Simulation summary

transition-state theory on HSE06-D3(BJ)//r2SCAN+rVV10 gives tetrakis(tert-butoxo)hafnium adsorbed on a full inhibitor layer of acetic acid (bound by AcOH + OH* → C2H3O2* + H2O; 3.4 per nm²) on OH-terminated amorphous SiO2 (4.1 OH nm⁻²) (surface cell area 1.45 nm²) (remark: not checked against measurements; one patch of a glass that a learned potential made; the slab has a lower form; with estimated vibrations) an Arrhenius parameter E_a of molecular desorption at 250 °C of 1.14 eV, a lg(k_des/s⁻¹), molecular desorption, T = 150 °C of 9.3 and a lg(k_des/s⁻¹), molecular desorption, T = 250 °C of 11.9.
transition-state theory on r2SCAN+rVV10 gives tetrakis(dimethylamido)hafnium adsorbed on a full inhibitor layer of N,N-dimethylaniline (bound by PhNMe2 → C8H10N* + ½ H2; 2.0 per nm²), less one molecule per cell, on bare W(110) slab (surface cell area 1.48 nm²) (remark: not checked against measurements; with estimated vibrations) an Arrhenius parameter E_a of molecular desorption at 250 °C of 1.34 eV, a log10 of the frequency factor for molecular desorption in s⁻¹ at 250 °C of 23.7, a lg(k_des/s⁻¹), molecular desorption, T = 150 °C of 7.7, a lg(k_des/s⁻¹), molecular desorption, T = 250 °C of 10.7 and a lg(k_des/s⁻¹), molecular desorption, T = 350 °C of 12.8.
transition-state theory on HSE06-D3(BJ)//r2SCAN+rVV10 gives hydridodimethylaluminium adsorbed on a-Si3N4 slab terminated by NH2 (4.3 nm⁻²) and NH (4.3 nm⁻²) (surface cell area 1.16 nm²) (remark: not checked against measurements; one patch of a glass that a learned potential made; the slab has a lower form) an Arrhenius parameter E_a of molecular desorption at 250 °C of 1.86 eV, a lg(k_des/s⁻¹), molecular desorption, T = 150 °C of -3.3, a lg(k_des/s⁻¹), molecular desorption, T = 250 °C of 0.9, a lg(k_des/s⁻¹), molecular desorption, T = 350 °C of 3.8 and a lg(k_des/s⁻¹), molecular desorption, T = 450 °C of 5.8.
transition-state theory on rev-vdW-DF2//r2SCAN+rVV10 gives (cyclopentadienyl)trimethoxohafnium adsorbed on a full inhibitor layer of aniline (bound by aniline → C6H6N* + ½ H2; 1.9 per nm²), less one molecule per cell, on bare Ru(0001) (1.57 nm² cell) (remark: not checked against measurements; with estimated vibrations) an Arrhenius parameter E_a of molecular desorption at 250 °C of 1.45 eV, a lg(k_des/s⁻¹), molecular desorption, T = 150 °C of 5.7, a lg(k_des/s⁻¹), molecular desorption, T = 250 °C of 9.1 and a lg(k_des/s⁻¹), molecular desorption, T = 350 °C of 11.3.
transition-state theory on rev-vdW-DF2//r2SCAN+rVV10 predicts that MoO2Cl2 adsorbed on a full inhibitor layer of butyl(dimethylamino)dimethylsilane (bound by SiMe2(nBu)(NMe2) + H* → SiC6H15* + C2H7N; 2.7 per nm²), less one molecule per cell, on amorphous Al2O3 with 7.2 OH per nm² (1.11 nm² cell) (remark: not checked against measurements; one patch of a glass that a learned potential made; the reference layer relaxed to a lower form; the slab has a lower form; with estimated vibrations) has an Arrhenius parameter E_a of molecular desorption at 400 °C of 0.72 eV, a lg(k_des/s⁻¹), molecular desorption, T = 250 °C of 11.3 and a lg(k_des/s⁻¹), molecular desorption, T = 400 °C of 12.8.
transition-state theory on optB88-vdW//r2SCAN+rVV10 gives (cyclopentadienyl)tris(dimethylamido)hafnium adsorbed on a full inhibitor layer of trimethoxy(propyl)silane (bound by Si(nPr)(OMe)3 + H* → SiC5H13O2* + CH4O; 2.5 per nm²), less one molecule per cell, on OH-terminated amorphous HfO2 (6.7 OH nm⁻²) (surface cell area 1.19 nm²) (remark: not checked against measurements; one patch of a glass that a learned potential made; with estimated vibrations) an Arrhenius parameter E_a of molecular desorption at 250 °C of 1.22 eV, a lg(k_des/s⁻¹), molecular desorption, T = 150 °C of 4.6, a lg(k_des/s⁻¹), molecular desorption, T = 250 °C of 7.4 and a lg(k_des/s⁻¹), molecular desorption, T = 350 °C of 9.2.
transition-state theory on r2SCAN+rVV10 predicts that pinacolborane adsorbed on pristine (100) surface of TiN (surface cell area 1.16 nm²) (remark: not checked against measurements) has an Arrhenius parameter E_a of molecular desorption at 250 °C of 1.72 eV, a log10 of the frequency factor for molecular desorption in s⁻¹ at 250 °C of 18.4, a lg(k_des/s⁻¹), molecular desorption, T = 150 °C of -2.1, a lg(k_des/s⁻¹), molecular desorption, T = 250 °C of 1.8, a lg(k_des/s⁻¹), molecular desorption, T = 350 °C of 4.5 and a lg(k_des/s⁻¹), molecular desorption, T = 450 °C of 6.4.
transition-state theory on r2SCAN+rVV10 predicts that Mo(CO)6 adsorbed on a full inhibitor layer of acetylacetone (enol) (bound by Hacac → C5H7O2* + ½ H2; 3.3 per nm²) on bare Mo(110) slab (surface cell area 1.54 nm²) (remark: not checked against measurements; with estimated vibrations) has an Arrhenius parameter E_a of molecular desorption at 250 °C of 0.35 eV, a log10 of the frequency factor for molecular desorption in s⁻¹ at 250 °C of 16.4, a lg(k_des/s⁻¹), molecular desorption, T = 150 °C of 12.2 and a lg(k_des/s⁻¹), molecular desorption, T = 250 °C of 13.0.